First-principles data

crystal  space group  system  method  remark  result  experiment
As5In6Sb  #8  -  rSCAN  doubtful: it includes the strain energy of another functional's geometry  formation energy -0.35 eV/atom  -
Al2Nb  #139  at p = 3 GPa  DFT-PBEsol  -  relative volume variation -2.184 %  -
Pb8STe7  Pmmm  -  PET-OMAD-S (machine-learned potential)  -  formation energy -0.38 eV/atom  -
Bi2GeTe4  #119  -  DFT-PBEsol  -  D_calc 7.331 g/cc; mean nearest-neighbour (NN) spacing 3.002 Å; cell parameter a 6.135 Å; cell parameter along the c axis 12.05 Å; mean Bi-site bond distance (CN = 6) 3.085 Å  Bi2GeTe4 (trigonal, R-3m): density 7.512 g/cm³ (X-ray density)